Computed values

* InAl3P2Sb2 (Cm), (001)-plane biaxial strain: +2%, cell clamped out of plane: GW (G₀W₀@r2SCAN) calculated energy band gap 1.7 eV
* CaPbSe2 (P4/mmm): HSEsol calculated energy band gap 1.0 eV